{"compound": "Cl_O in amorphous In-Ga-Zn-O (In:Ga:Zn = 1:2:1)", "system": "at an O site originally bonded to Ga at 1.84 Å, Ga at 1.93 Å, In at 2.10 Å, Zn at 2.30 Å, Fermi level at the conduction band minimum, against ½Cl2 and ½O2", "method": "HSE06 (relaxed in HSE06)", "remark": "a learned potential made the glass; not checked against measurements; one site in one model; includes a lasting rearrangement of the glass", "ΔEf (charge +1) [eV]": 2.32}
{"compound": "Ta(CH2)(CH3) on Al-terminated Al3Ta(110)", "method": "rev-vdW-DF2", "remark": "this method missed its lab check", "formation energy relative to Ta(s), CH4(g) and H2(g) [eV]": 2.13}
{"compound": "O interstitial defect in amorphous InGaZnO4", "system": "at a site where it rests at charge 0 as a peroxide ion, with O bonded to Ga at 2.00 Å, Zn at 2.28 Å, and O bonded to Ga at 1.93 Å, Zn at 2.14 Å, In at 2.43 Å, Fermi level at the conduction band minimum, against ½O2", "method": "HISS", "remark": "a learned potential made the glass; not checked against measurements, and a related check on crystals missed; a single hole may be bound too weakly; one site in one model; a lower form of another sort isn't counted", "ΔEf (charge -1) [eV]": 0.18}
{"compound": "vacant O site near the junction of HfO2 with the (001) surface of Si", "system": "3.2 Å into the amorphous HfO2 from interface 2, the lower (001) face of Si against HfO2, at a site bonded to 3 Hf, Fermi level at the VBM of Si, against O2 molecules", "method": "HISS", "remark": "one site in one model; not converged with the cell's size; a lower structure may be missing; not checked against measurements", "ΔEf, charge state +2 [eV]": 5.36}
{"compound": "Rh(C2H4)2Cp adsorbed on Si-terminated MnP-type RhSi(011) (axes b < a < c)", "method": "RPBE//rev-vdW-DF2", "remark": "the same calculation in rev-vdW-DF2 missed its lab check", "formation energy (against Rh(C2H4)2Cp(g)) [eV]": 0.36, "formation energy relative to Rh(s), CH4(g) and H2(g) [eV]": 11.72}
{"compound": "SiHN(CH3)2 on the Si-terminated (111) surface of C54-phase TiSi2", "method": "rev-vdW-DF2", "remark": "this method missed its lab check", "E_f (vs. CH4(g), NH3(g), SiH4(g), H2(g)) [eV]": 0.79}
{"compound": "SiClN(C(CH3)(NCH3))(CH3) adsorbed on Sc/Si-terminated ScSi(010) (axes c < a < b)", "method": "optB88-vdW//rev-vdW-DF2", "remark": "the same calculation in rev-vdW-DF2 missed its lab check; the program warned about an electronic state; some starts fell apart, so it may be short-lived", "ΔE_form against gas-phase CH4, NH3, SiH4, HCl and H2 [eV]": 0.77}
{"compound": "Ir(CH2CHCH2)(CH2CHCH)_ads on iridium (211)", "method": "rev-vdW-DF2", "remark": "this method missed its lab check", "formation energy relative to Ir(s), CH4(g) and H2(g) [eV]": 3.38}
{"compound": "CH3CH(CH3)NC(CH3)N_ads on copper (111)", "method": "optB88-vdW//rev-vdW-DF2", "remark": "the same calculation in rev-vdW-DF2 missed its lab check", "ΔE_form with CH4, NH3 and H2 gases as the energy reference [eV]": 4.36}
{"compound": "HCO adsorbed on Co/Si-terminated CoSi(100)", "method": "r²SCAN+rVV10//rev-vdW-DF2", "remark": "the same calculation in rev-vdW-DF2 missed its lab check; some starts fell apart, so it may be short-lived; the slab's lower magnetic state isn't used", "ΔE_form with CH4, H2O and H2 gases as the energy reference [eV]": 1.34}
{"compound": "N_O defect in amorphous In2O3", "system": "at an O site originally bonded to In at 2.10 Å, In at 2.18 Å, In at 2.21 Å, In at 2.22 Å, Fermi level at the conduction band minimum, against ½N2 and ½O2", "method": "HISS", "remark": "a learned potential made the glass; not checked against measurements, and a related check on crystals missed; a single hole may be bound too weakly; one site in one model", "ΔEf (charge 0) [eV]": 4.81}
{"compound": "a-In-Ga-Zn-O (In:Ga:Zn = 3:2:1) containing an O_i defect", "system": "at a site where it rests at charge 0 as a peroxide ion, with O bonded to Zn at 2.10 Å, In at 2.13 Å, In at 2.37 Å, and O bonded to Ga at 2.08 Å, In at 2.27 Å, In at 2.58 Å, Fermi level at the conduction band minimum, against ½O2", "method": "HISS", "remark": "a learned potential made the glass; not checked against measurements, and a related check on crystals missed; one site in one model", "ΔEf (charge 0) [eV]": 1.02, "ΔEf (charge -2) [eV]": -1.40}